Computed values

Within HLE17, Rb<sub>2</sub>Au<sub>2</sub>HfS<sub>4</sub> (C222) is found to have an electron effective mass of 0.41 electron masses.

Ba4MgTe5 (I4/mmm) was studied in HSE06, where its formation energy equals -1.7 eV per atom.